{"formula": "β-Si₃N₄", "case": "carbon at the silicon position paired with magnesium at the silicon position, charge -1, C1 symmetry, atom: the defect's C, with 3 N as neighbours", "xc": "r2SCAN", "remark": "further local modes may be missing", "highest single-atom vibrational wavenumber with all other atoms frozen [cm-1]": 1197, "Einstein-oscillator wavenumber ν̃_E for one atom vibrating along its second-stiffest axis in an otherwise rigid lattice [cm-1]": 1017, "single-atom vibrational frequency in the softest direction with all other atoms frozen [cm-1]": 636}
{"formula": "gaseous Zr(MeCp)Me(OMe)", "case": "name: methoxo(methyl)(methylcyclopentadienyl)zirconium", "xc": "ωB97M-V//ωB97X-D3(BJ)", "Zr 4d weight in the hole orbital created by vertical ionization [%]": 71, "Zr 5s weight in the hole orbital created by vertical ionization [%]": 19, "C 2p weight in the hole orbital created by vertical ionization [%]": 6, "rms radius of the orbital vacated by ionization without geometry relaxation [Å]": 1.7}
{"formula": "freestanding (101)-oriented Hf₀.₅Zr₀.₅O₂ thin film 8 cation layers thick, cut from the ferroelectric orthorhombic Pca2_1 phase", "case": "polar axis c, Hf and Zr in alternate planes, at -1.5% biaxial strain, with 1 × (OH⁻ added on the positive face and H⁺ added on the negative face) per 36 Å² cell", "xc": "r2SCAN+rVV10", "remark": "not checked against measurements", "xx component of the bulk stress tensor at equal strain (x along the 4.96 Å in-plane cell vector, positive for tension) [GPa]": -6.52, "transverse in-plane stress in an equally strained bulk crystal (⊥ to the cell's 4.96 Å side, tension taken as positive) [GPa]": -5.91, "magnitude of the in-plane shear component of the bulk stress tensor at the same strain (x along the 4.96 Å cell vector) [GPa]": 0.06, "surface stress along the 4.96 Å cell edge (tensile positive) [N/m]": 1.24, "surface stress σ_s perpendicular to the 4.96 Å cell vector (negative if compressive) [N/m]": 5.63, "absolute shear surface stress along the 4.96 Å lattice vector [N/m]": 1.45}
{"formula": "CoSi₂", "sg": "Fm-3m", "case": "Liᵢ migration", "xc": "RPBE on r2SCAN geometries", "remark": "not checked against measurements", "migration barrier in all three dimensions [eV]": 2.41, "dissolution energy of Li at the rate-limiting saddle point (reference: bulk lithium) [eV]": 2.28}